RPBE gives the (1 1 0) face of ZB InAs (remark: relaxed again to a volume 9% larger than its try's) a DFT-RPBE adsorption energy E_ads of O of 1.22 eV, a DFT-RPBE CO adsorption energy of -0.05 eV and a ΔE(*O) − ΔE(*CO) (GGA-RPBE) of 1.28 eV.
RPBE predicts that the (0 0 1) face of CoPrGe (space group P4/nmm) (remark: relaxed again to a c axis 6% longer than its try's) has a DFT-RPBE adsorption energy E_ads of O of -0.66 eV, a DFT-RPBE CO adsorption energy of -0.66 eV and a ΔE(*O) − ΔE(*CO) (GGA-RPBE) of -0.01 eV.
RPBE gives the (112) surface of Sm3Pt8Ge3 (space group C2/m) (slab: large) a DFT-RPBE adsorption energy E_ads of O of -0.59 eV.
RPBE gives the (2 1 1) face of BeCoTa₄ (space group P4/mcc) a DFT-RPBE adsorption energy E_ads of O of -2.503 eV.
RPBE predicts that the (1 0 0) face of eta-Ta₂N₃ (space group Pnma) has a DFT-RPBE adsorption energy E_ads of O of 0.092 eV.
RPBE gives the (0 1 0) face of FeMn₄Ge (space group Cmmm) a DFT-RPBE adsorption energy E_ads of O of -0.98 eV, a DFT-RPBE adsorption energy E_ads of C of 1.05 eV and a ΔE_C* − ΔE_O* (RPBE) of 2.03 eV.
RPBE gives HfY₄N₅ (space group I4) a DFT-RPBE adsorption energy E_ads of O of -0.376 eV.
RPBE predicts that the (1 1 0) face of Heusler SnPd₂Dy has a DFT-RPBE adsorption energy E_ads of O of -1.46 eV, a DFT-RPBE CO adsorption energy of -1.04 eV and a ΔE(*O) − ΔE(*CO) (GGA-RPBE) of -0.422 eV.
RPBE gives the (0 0 1) face of GaFe₁₄V (space group Cmmm) a DFT-RPBE adsorption energy E_ads of O of -0.912 eV.
RPBE gives the (130) surface of Hf2ZrGaN (space group Cmcm) a DFT-RPBE adsorption energy E_ads of O of -2.769 eV.
RPBE predicts that beta-Mn-type Al₂W₃C (remark: −1.76 eV and −2.07 eV on other faces) has a DFT-RPBE adsorption energy E_ads of O of -1.344 eV.
RPBE gives the (010) surface of ScGe (space group Cmcm) a DFT-RPBE adsorption energy E_ads of O of -1.27 eV.